{"compound": "PbZnSn2SeS3", "space_group": "Cm", "method": "HSE06", "theoretical smallest direct gap [eV]": 1.000}